two-layer GaSe in parallel orientation (lower layer AbbA, upper layer BccB) (+4% equibiaxial strain, bottom-up stacking notation, uppercase anions) was studied in HSE06-D3(BJ) on r2SCAN+rVV10 geometries (remark: not checked against measurements), where its electrostatic potential of the top vacuum region relative to the bottom one equals -6.8 mV.